First-principles data

TiCuAl2 in Pmn21
functional: DFT-PBEsol
E_f: -0.3 eV atom⁻¹

hexagonal ScAl2N3 in P63mc, No. 186, +2.25% [1-100]/[11-20] shear strain
functional: DFT (r2SCAN)
wavenumber of the lowest-lying optical phonon at the Brillouin zone centre (negative if imaginary): 72.92 cm⁻¹
average electronic part of the relative permittivity: 5.063
long-wavelength index of refraction (isotropic average): 2.250